DFT results

| Compound | Symmetry | System | Method | Remark | Result |
|---|---|---|---|---|---|
| aluminum nitride | - | nearest-neighbor H_i–Y_Al pair, charge -1, Cs symmetry, atom: the defect's H, with 2 Al and 1 Y as neighbours | DFT (r2SCAN) | - | single-atom spring constant k_max along the stiffest direction with all other atoms clamped 11.5 eV/Å²; intermediate principal value of the onsite force-constant tensor Φii (all other atoms clamped) 8.44 eV/Å²; self-force constant along the softest principal axis with the rest of the lattice frozen 5.90 eV/Å²; harmonic zero-point energy difference (H minus D) 82 meV |
| beta-silicon nitride | - | nearest-neighbor Si_N–Ge_Si pair, charge +2, Cs symmetry, atom: the defect's Si, with 4 N and 1 Si as neighbours | DFT (r2SCAN) | - | single-atom spring constant k_max along the stiffest direction with all other atoms clamped 51.1 eV/Å²; intermediate principal value of the onsite force-constant tensor Φii (all other atoms clamped) 35.7 eV/Å²; self-force constant along the softest principal axis with the rest of the lattice frozen 22.6 eV/Å² |
| gallium nitride | - | nearest-neighbor Ga_i–B_Ga pair, charge 0, Cs symmetry, atom: the defect's B, with 1 N and 2 Ga as neighbours | DFT (r2SCAN) | - | single-atom spring constant k_max along the stiffest direction with all other atoms clamped 60.1 eV/Å²; intermediate principal value of the onsite force-constant tensor Φii (all other atoms clamped) 17.6 eV/Å²; self-force constant along the softest principal axis with the rest of the lattice frozen 5.34 eV/Å² |
| wurtzite ZnO | P63mc | N on O's site next to N on O's site, charge -1, Cs symmetry, atom: the defect's N with the longer distance to its nearest Zn, with 4 Zn as neighbours | DFT (r2SCAN) | - | single-atom spring constant k_max along the stiffest direction with all other atoms clamped 16.6 eV/Å²; intermediate principal value of the onsite force-constant tensor Φii (all other atoms clamped) 15.3 eV/Å²; self-force constant along the softest principal axis with the rest of the lattice frozen 14.0 eV/Å² |
| 2H-tungsten diselenide | - | nearest-neighbor Re_W–N_Se pair, 2H polytype, at the measured lattice, charge 0, Cs symmetry, atom: the defect's N, with 2 W and 1 Re as neighbours | DFT (r2SCAN) | - | single-atom spring constant k_max along the stiffest direction with all other atoms clamped 16.4 eV/Å²; intermediate principal value of the onsite force-constant tensor Φii (all other atoms clamped) 16.3 eV/Å²; self-force constant along the softest principal axis with the rest of the lattice frozen 15.3 eV/Å² |
| HfZrO4 | Pc | interstitial O next to interstitial O, polar orthorhombic phase, Hf and Zr in alternate (001) planes, charge +2, at a 3-fold site of O, C1 symmetry, atom: the O with the 2nd shortest nearest-neighbour distance of the defect's 3, with 1 O, 1 Hf and 1 Zr as neighbours | DFT (r2SCAN) | the structure may be metastable in r2SCAN | single-atom spring constant k_max along the stiffest direction with all other atoms clamped 27.6 eV/Å²; intermediate principal value of the onsite force-constant tensor Φii (all other atoms clamped) 25.6 eV/Å²; self-force constant along the softest principal axis with the rest of the lattice frozen 5.76 eV/Å² |
| indium phosphide | - | nearest-neighbor Se_P–Be_In pair, charge 0, C3v symmetry, atom: the defect's Be, with 3 P and 1 Se as neighbours | DFT (r2SCAN) | - | single-atom spring constant k_max along the stiffest direction with all other atoms clamped 6.73 eV/Å²; intermediate principal value of the onsite force-constant tensor Φii (all other atoms clamped) 6.73 eV/Å²; self-force constant along the softest principal axis with the rest of the lattice frozen 2.90 eV/Å² |
| HfSiO4 | I41/amd | N on O's site next to Si on Hf's site, charge 0, Cs symmetry, atom: the defect's N, with 2 Si and 1 Hf as neighbours | DFT (r2SCAN) | may depend on the cell's size and k-points | single-atom spring constant k_max along the stiffest direction with all other atoms clamped 31.0 eV/Å²; intermediate principal value of the onsite force-constant tensor Φii (all other atoms clamped) 9.15 eV/Å²; self-force constant along the softest principal axis with the rest of the lattice frozen 8.79 eV/Å² |
| germanium | - | nearest-neighbor Sn_Ge–C_Ge pair, at the measured lattice, charge 0, C3v symmetry, atom: the defect's C, with 3 Ge and 1 Sn as neighbours | DFT (r2SCAN) | - | single-atom spring constant k_max along the stiffest direction with all other atoms clamped 11.5 eV/Å²; intermediate principal value of the onsite force-constant tensor Φii (all other atoms clamped) 11.5 eV/Å²; self-force constant along the softest principal axis with the rest of the lattice frozen 11.3 eV/Å² |
| o-hafnium oxide | Pca2_1 | nearest-neighbor Ta_Hf–C_O pair, charge +3, at a 3-fold site of O, C1 symmetry, atom: the defect's C, with 2 O, 1 Ta and 1 Hf as neighbours | DFT (r2SCAN) | - | single-atom spring constant k_max along the stiffest direction with all other atoms clamped 36.1 eV/Å²; intermediate principal value of the onsite force-constant tensor Φii (all other atoms clamped) 16.5 eV/Å²; self-force constant along the softest principal axis with the rest of the lattice frozen 12.7 eV/Å² |
| zinc-blende GaAs | F-43m | C on As's site next to a vacancy of As, charge 0, C1 symmetry, atom: the defect's C, with 4 Ga as neighbours | DFT (r2SCAN) | - | single-atom spring constant k_max along the stiffest direction with all other atoms clamped 15.6 eV/Å²; intermediate principal value of the onsite force-constant tensor Φii (all other atoms clamped) 13.2 eV/Å²; self-force constant along the softest principal axis with the rest of the lattice frozen 11.0 eV/Å² |
| zirconium silicate | I4_1/amd | nearest-neighbor H_i–V_Zr pair, charge -1, C1 symmetry, atom: the defect's H, with 1 O as neighbours | DFT (r2SCAN) | - | single-atom spring constant k_max along the stiffest direction with all other atoms clamped 43.4 eV/Å²; intermediate principal value of the onsite force-constant tensor Φii (all other atoms clamped) 2.75 eV/Å²; self-force constant along the softest principal axis with the rest of the lattice frozen 1.20 eV/Å²; harmonic zero-point energy difference (H minus D) 85 meV |
| molybdenite (molybdenum disulfide) | P6_3/mmc | nearest-neighbor P_S–C_S pair, 2H polytype, at the measured lattice, charge -1, C3v symmetry, atom: the defect's P, with 1 C and 3 Mo as neighbours | DFT (r2SCAN) | - | single-atom spring constant k_max along the stiffest direction with all other atoms clamped 13.1 eV/Å²; intermediate principal value of the onsite force-constant tensor Φii (all other atoms clamped) 12.4 eV/Å²; self-force constant along the softest principal axis with the rest of the lattice frozen 12.2 eV/Å² |
| alpha-quartz germanium dioxide | P3_121 | nearest-neighbor H_i–F_O pair, charge 0, C1 symmetry, atom: the defect's F, with 1 Ge and 1 H as neighbours | DFT (r2SCAN) | - | single-atom spring constant k_max along the stiffest direction with all other atoms clamped 25.7 eV/Å²; intermediate principal value of the onsite force-constant tensor Φii (all other atoms clamped) 5.15 eV/Å²; self-force constant along the softest principal axis with the rest of the lattice frozen 1.88 eV/Å² |
| theta-alumina | - | nearest-neighbor H_i–Ga_Al pair, charge -1, C1 symmetry, atom: the defect's H, with 2 Al as neighbours | DFT (r2SCAN) | - | single-atom spring constant k_max along the stiffest direction with all other atoms clamped 15.6 eV/Å²; intermediate principal value of the onsite force-constant tensor Φii (all other atoms clamped) 11.9 eV/Å²; self-force constant along the softest principal axis with the rest of the lattice frozen 5.38 eV/Å²; harmonic zero-point energy difference (H minus D) 91 meV |
| diamond (carbon) | - | nearest-neighbor S_C–S_C pair, charge +1, C2h symmetry, atom: one of the defect's two S, with 3 C and 1 S as neighbours | DFT (r2SCAN) | - | single-atom spring constant k_max along the stiffest direction with all other atoms clamped 87.8 eV/Å²; intermediate principal value of the onsite force-constant tensor Φii (all other atoms clamped) 34.4 eV/Å²; self-force constant along the softest principal axis with the rest of the lattice frozen 32.8 eV/Å² |
| C-type scandium oxide | - | nearest-neighbor N_O–Mg_Sc pair, charge 0, C1 symmetry, atom: the defect's N, with 1 O and 3 Sc as neighbours | DFT (r2SCAN) | - | single-atom spring constant k_max along the stiffest direction with all other atoms clamped 21.4 eV/Å²; intermediate principal value of the onsite force-constant tensor Φii (all other atoms clamped) 11.1 eV/Å²; self-force constant along the softest principal axis with the rest of the lattice frozen 6.79 eV/Å² |
| bixbyite indium oxide | Ia-3 | nearest-neighbor Ti_In–C_O pair, charge +1, C1 symmetry, atom: the defect's C, with 1 O, 1 Ti and 2 In as neighbours | DFT (r2SCAN) | - | single-atom spring constant k_max along the stiffest direction with all other atoms clamped 24.2 eV/Å²; intermediate principal value of the onsite force-constant tensor Φii (all other atoms clamped) 12.9 eV/Å²; self-force constant along the softest principal axis with the rest of the lattice frozen 8.91 eV/Å² |
| cubic BAs | F-43m | vacancy of As next to interstitial H, charge +1, C3v symmetry, atom: the defect's H, with 1 B as neighbours | DFT (r2SCAN) | - | single-atom spring constant k_max along the stiffest direction with all other atoms clamped 20.8 eV/Å²; intermediate principal value of the onsite force-constant tensor Φii (all other atoms clamped) 2.47 eV/Å²; self-force constant along the softest principal axis with the rest of the lattice frozen 2.47 eV/Å²; harmonic zero-point energy difference (H minus D) 71 meV |
| zinc-blende Si0.5Ge0.5 | F-43m | nearest-neighbor H_i–C_Si pair, an ordered alloy, charge 0, C3v symmetry, atom: the defect's C, with 1 H and 3 Ge as neighbours | DFT (r2SCAN) | - | single-atom spring constant k_max along the stiffest direction with all other atoms clamped 33.3 eV/Å²; intermediate principal value of the onsite force-constant tensor Φii (all other atoms clamped) 14.3 eV/Å²; self-force constant along the softest principal axis with the rest of the lattice frozen 14.3 eV/Å² |
| monoclinic ZrO2 | P21/c | Hf on Zr's site next to Si on Zr's site, charge 0, C1 symmetry, atom: the defect's Si, with 4 O as neighbours | DFT (r2SCAN) | the structure may be metastable in r2SCAN | single-atom spring constant k_max along the stiffest direction with all other atoms clamped 41.3 eV/Å²; intermediate principal value of the onsite force-constant tensor Φii (all other atoms clamped) 39.3 eV/Å²; self-force constant along the softest principal axis with the rest of the lattice frozen 27.0 eV/Å² |
| monoclinic gallium oxide | - | nearest-neighbor Ge_Ga–C_O pair, charge 0, at a 3-fold site of O and a 4-fold site of Ga, C1 symmetry, atom: the defect's C, with 1 Ge and 2 Ga as neighbours | DFT (r2SCAN) | - | single-atom spring constant k_max along the stiffest direction with all other atoms clamped 33.1 eV/Å²; intermediate principal value of the onsite force-constant tensor Φii (all other atoms clamped) 29.3 eV/Å²; self-force constant along the softest principal axis with the rest of the lattice frozen 5.68 eV/Å² |
| BN | F-43m | C on B's site, charge -1, Cs symmetry, atom: the defect's C, with 3 N and 1 B as neighbours | DFT (r2SCAN) | - | single-atom spring constant k_max along the stiffest direction with all other atoms clamped 45.5 eV/Å²; intermediate principal value of the onsite force-constant tensor Φii (all other atoms clamped) 44.6 eV/Å²; self-force constant along the softest principal axis with the rest of the lattice frozen 30.3 eV/Å² |
| CuAu-I ordered In0.5Ga0.5As | - | nearest-neighbor Zn_Ga–Si_In pair, In and Ga in alternate (001) planes (the real alloy is mostly random), charge 0, C1 symmetry, atom: the defect's Si, with 4 As as neighbours | DFT (r2SCAN) | - | single-atom spring constant k_max along the stiffest direction with all other atoms clamped 11.7 eV/Å²; intermediate principal value of the onsite force-constant tensor Φii (all other atoms clamped) 10.6 eV/Å²; self-force constant along the softest principal axis with the rest of the lattice frozen 10.5 eV/Å² |
| 4H-silicon carbide | - | nearest-neighbor B_C–Al_Si pair, 4H polytype, charge +4, C3v symmetry, atom: the defect's B, with 4 C, 1 Al and 3 Si as neighbours | DFT (r2SCAN) | - | single-atom spring constant k_max along the stiffest direction with all other atoms clamped 22.5 eV/Å²; intermediate principal value of the onsite force-constant tensor Φii (all other atoms clamped) 11.7 eV/Å²; self-force constant along the softest principal axis with the rest of the lattice frozen 11.1 eV/Å² |